DFT results

r2SCAN meta-GGA run on Rh4Ni [No. 87], neutral vacant Rh site, 30-atom cell finished: mean outward shift of the defect site's first shell of neighbours = -0.043 Å, largest shift of a host atom = 0.072 Å
TM run on NbCr6Ge6 [No. 191] finished: density of states within about 0.4 eV of the Fermi level = 0.891 states/eV per atom